First-principles data

| crystal | space group | functional | formation energy [eV/atom] |
|---|---|---|---|
| LiMgO6Os2 | No. 155 | MACE-MPA-0 (machine-learned potential) | -1.53 |
| Hf2Zr2Ni7Ge6 | Fmmm | SevenNet-l3i5 (machine-learned potential) | -0.67 |